Calculated properties

| crystal | space group | method | vibrational free energy F_vib at T = 50 K [meV per atom] | vibrational free energy F_vib at T = 100 K [meV per atom] | vibrational free energy F_vib at T = 200 K [meV per atom] | vibrational free energy F_vib at T = 298 K [meV per atom] | vibrational free energy F_vib at T = 600 K [meV per atom] | vibrational free energy F_vib at T = 1000 K [meV per atom] |
|---|---|---|---|---|---|---|---|---|
| Ca2Si5N8 | Cc | r²SCAN | 101 | 100 | 95 | 85 | 25 | -105 |
| C8H8N2Na2O14U | P-1 | r2SCAN+U | 155 | 154 | 146 | 133 | 66 | -68 |
| Pb3O4 | P42/mbc | r²SCAN | 45 | 41 | 23 | -4 | -128 | -348 |
| CuInSeS | R3m | r²SCAN | 28 | 23 | 0.0 | -34 | -180 | -433 |
| NaBaZrF7 | Pnma | r²SCAN | 46 | 44 | 30 | 7 | -103 | -307 |
| tetradymite-type Sb2Te2Se | - | r2SCAN+rVV10 | 16 | 8 | -23 | -66 | -242 | -536 |
| BaFeRhO6 | P312 | r2SCAN+U | 65 | 63 | 53 | 36 | -54 | -228 |
| strontium orthogermanate (Sr2GeO4) | Ama2 | r²SCAN | 58 | 55 | 41 | 19 | -85 | -280 |
| K2NiAs2 | Cmcm | r2SCAN+rVV10 | 24 | 19 | -6 | -41 | -195 | -457 |
| Ba3LaRhO6 | R-3c | r²SCAN | 46 | 43 | 29 | 6 | -106 | -312 |
| C15 ZrFe2 | - | r²SCAN | 36 | 34 | 20 | -5 | -123 | -339 |
| MgGaAlTe4 | I-4 | r2SCAN+rVV10 | 27 | 21 | -3 | -38 | -189 | -448 |
| Sr6BiAl(BO3)6 | R-3 | r²SCAN | 88 | 86 | 76 | 60 | -22 | -182 |
| Ba4TeSe3 | Pmmm | r2SCAN+rVV10 | 16 | 8 | -23 | -66 | -242 | -535 |
| YSc2N3 | P-3m1 | r²SCAN | 64 | 63 | 57 | 42 | -39 | -202 |
| C2H6O2 | P212121 | r2SCAN+rVV10 | 239 | 238 | 232 | 224 | 181 | 91 |
| In3S4 | Fd-3m | r²SCAN | 28 | 23 | 2 | -31 | -175 | -424 |
| hexagonal iron germanide | P6/mmm | r²SCAN | 35 | 32 | 16 | -10 | -133 | -356 |
| TiMoTe3F | P3m1 | r2SCAN+rVV10 | 30 | 26 | 6 | -26 | -164 | -406 |
| zeolite ABW-type LiZnAsO4·H2O | - | r²SCAN | 120 | 119 | 109 | 94 | 14 | -140 |
| FeTaMoO6 | P42nm | r2SCAN+U | 67 | 65 | 56 | 40 | -46 | -215 |
| P3N3Cl3F3 | Cmc21 | r2SCAN+rVV10 | 82 | 79 | 65 | 45 | -49 | -227 |
| Ba4CaCu3O9 | Pm-3n | r²SCAN | 47 | 44 | 30 | 6 | -106 | -313 |
| Zn4B6O12Se | I-43m | r²SCAN | 105 | 104 | 99 | 88 | 27 | -103 |